Calculated properties

clean Si(001)-2×1, band of the wag of AsH2 bonded to Ge (one mode per cell) at the reacting site after the step AsH3(g) → AsH2* + H* (at neighbouring atoms of two dimers in one row (bare Ge and bare Ge)), 2.4 nm² cell by PBEsol (remark: not checked against measurements; the product may have lower forms; rough, from few k-points) => in-plane IR intensity per cell (x + y) 84 km/mol
amorphous SiO2 with 4.1 OH per nm², band of the C-H stretch of CH3 bonded to C (one mode per cell) at the reacting site before the step O-H* + O-Hf(NEtMe)3* → (O)2Hf(NEtMe)2* + HNEtMe (earlier: Hf(NEtMe)4 binds at O-H and loses NEtMe as HNEtMe), 1.5 nm² cell by r²SCAN+rVV10 (remark: not checked against measurements; one small patch, and a learned potential made the glass) => IR intensity per cell with the field normal to the surface 0.1 km/mol
β-Si3N4(0001) with 6.0 NH2/nm² and 6.0 NH/nm², band of the bend of NH bonded to two Si (one mode per cell) at the reacting site before the step N-MoF5* + NH3 → N-MoF4(NH2)* + HF (earlier: MoF6 binds at N-H and loses F as HF; one surface proton had also moved), 1.5 nm² cell by PBEsol (remark: not checked against measurements; rough, from few k-points) => in-plane IR intensity per cell (x + y) 210 km/mol